1. rutile SnO2, rhenium substituting for tin, charge +2, spin 1/2, about D2h symmetry, nucleus: Sn with 6 O at 2.04 to 2.14 Å, 3.22 Å from the atom with the most spin, mean of 2 alike: DD-PBE0 on HSE06 geometries ∫(ρ↑ − ρ↓) dV over the atom's Voronoi cell 0.021 electrons